DFT results

MgZnO2 (I-42d), +0.75% biaxial strain in the (001) plane by DFT (PBEsol) => lattice strain perpendicular to the (001) planes -1.123 %